DFT results

r²SCAN predicts that HfZrTi2O8 (space group P422) (remark: doubtful: the cell and its end members may not have kept one structure) has an energy of mixing from HfTiO4 and ZrTiO4 in the P4/nbm structure of 0.441 meV/atom. GGA-PBEsol gives the (100) face of LaGa2Al4 (space group Cmmm) (6.3 Å thin film) a surface energy of 0.99 J/m². r²SCAN+SOC predicts that the (110) surface of MgScRhPt (space group F-43m) (4.5 Å film) has a work function of 4.02 eV. PET-MAD-S 1.6 (machine-learned potential) gives MgHfPt2Sb2 (space group I-42d) a bulk modulus of 110 GPa. vdW-DF3-opt2 predicts that a neutral missing germanium atom (4-fold site) in Ba2Pt4NiGe3 (space group P-4m2) (supercell of 30 atoms) has a density of states within about 0.4 eV of the Fermi level of 0.708 states/eV per atom. r²SCAN predicts that the (100) face of CaIrB (space group C2/m) (3.5 Å thin film) has a mean distance to the nearest neighbour of 2.197 Å, a distance between the film's outermost nuclei of 1.970 Å and a shortest distance between two atoms of 1.877 Å. HSE predicts that the (110) face of half-Heusler HfRhAs (10.6 Å thin film) has a calculated smallest direct gap of 0.190 eV. r²SCAN+rVV10 gives the (10-11) surface of Ti6Ni7 (space group R-3m) (4.0 Å film) a surface energy of 2.73 J/m². GGA-PBEsol gives Ir4Bi4TeS3 (space group R3) an electron effective mass of 0.34 electron masses. PET-OMat-S (machine-learned potential) predicts that indium at the manganese position in K2MnCl4Br2 (space group I4/mmm) (on 1 of 4 sublattice sites) has a substitution energy of 0.48 eV. HISS gives the (010) face of bowieite (Rh2S3) (11.9 Å thin film) an electron affinity of 5.48 eV. GGA-PBEsol predicts that the (001) face of Pt4AuSn (space group P21/m) (13.8 Å thin film) has a work function of 5.13 eV. r²SCAN predicts that Ag substituting for Cu (7-fold site) in Sc3Cu7Zn2 (space group R-3m) (4.76% Ag) has a lattice constant a of 5.032 Å, a lattice constant c of 24.32 Å, a mean distance from the doped site to its 7 nearest neighbours of 2.587 Å and a change in volume per atom of 1.384 %. PET-OMat-S (machine-learned potential) gives LaNiGa (space group P63/mmc) (remark: doubtful: it relaxed to a cell whose proportions differ from the given one's by over 8%) a bulk modulus of 71 GPa. vdW-DF2 gives Nb4Ru5Zn (space group P4/mmm) (remark: doubtful: it includes the strain energy of another functional's geometry) a formation energy of -0.20 eV per atom. HSE gives the (110) face of BaIr8P4 (space group I4/m) (22.0 Å thin film) a calculated band gap of 0.00 eV. LAK gives zincblende SnGe a density of states within about 0.4 eV of the Fermi level of 0.038 states/eV per atom. PET-OMat-S (machine-learned potential) gives zinc at the copper position in BaNiCu2 (space group R-3m) (on 1 of 16 sublattice sites) a substitution energy of -0.40 eV. vdW-DF-cx predicts that a (100)-oriented film of Pt2Pd3Zn2 (thickness: approx. 13 Å, indexing: ordered cell, substitution: Ni for outermost Pd) has a spin polarisation near the Fermi level of -34.06 % and a largest spin moment on one atom of 0.654 μB. HSE gives Cu substituting for Pt in NbRuPt2 (space group P4/mmm) (6.25% Cu) a density of states within about 0.4 eV of the Fermi level of 0.406 states/eV per atom. GGA-PBEsol gives a (001)-oriented film of LaPd4Sn6 (thickness: approx. 10 Å, indexing: ordered cell, substitution: In for outermost Sn) a work function of 4.31 eV. GGA-PBEsol gives phosphorus at the selenium position in Bi3SeS3 (space group P21/m) (on 1 of 4 sublattice sites) (remark: doubtful) a substitution energy of 0.51 eV. HSE gives the (010) face of Y6AsSb5 (space group C2/m) (19.3 Å thin film) a calculated band gap of 0.00 eV. r²SCAN gives Fe substituting for Co (site 1 of 2) in Co3B2O6 (space group Pnnm) (1 in 12) (remark: not the ground state) a net spin moment of the cell of 37 μB and a largest spin moment on one atom of 3.563 μB. GGA-PBEsol gives Zr3Cr2N5 (space group C2/m) a lattice constant a of 10.00 Å, a lattice constant b of 3.134 Å, a lattice constant c of 7.632 Å, a density of 7.095 g/cm³, a mean distance to the nearest neighbour of 2.123 Å and a β of the conventional cell of 118.9 °. In experiments on Cu0.2Au0.8 (alloy), the mean surface energy is 1.14 J/m² (1123 K). r²SCAN+D4 predicts that the (110) face of Au4Cu (space group I4/mmm) (8.1 Å thin film) has a surface energy of 1.40 J/m². GGA-PBEsol gives Ba3SiS4O (space group R3m) a formation energy of -1.93 eV per atom. SevenNet-l3i5 (machine-learned potential) gives the (100) face of La2OSe2 (space group Cmc21) (4.2 Å thin film) a surface energy of 0.53 J/m². HSE gives a (100) film of BaAg3In (about 8 Å thick, with Au for the outermost Ag) a work function of 3.54 eV. r²SCAN-L predicts that neutral hydrogen in an interstitial position in ScAgGa (space group P-6m2) (36-atom cell, chemical potentials of the pure elements) (remark: doubtful: it includes the strain energy of another functional's geometry) has a formation energy of 0.10 eV. r²SCAN gives the (001) surface of Mg8AuAl2 (space group Immm) (14.3 Å film) (remark: doubtful) a density of states within about 0.2 eV of the Fermi level of 0.376 states/eV per atom. HSEsol gives Zr2Rh2InGa (space group Amm2) a calculated band gap of 0.00 eV.